DFT results

At the r2SCAN level, Sc2MgAg (space group Fm-3m) shows an average volume of scandium atoms by Bader partitioning of 14.3 Å^3, an average volume of magnesium atoms by Bader partitioning of 17.0 Å^3 and an average volume of silver atoms by Bader partitioning of 39.6 Å^3.
According to r2SCAN, tetragonal La2Co3RuAs4 (space group No. 115) has an average volume of lanthanum atoms by Bader partitioning of 19.9 Å^3, an average volume of cobalt atoms by Bader partitioning of 13.0 Å^3, an average volume of ruthenium atoms by Bader partitioning of 18.1 Å^3 and an average volume of arsenic atoms by Bader partitioning of 18.3 Å^3.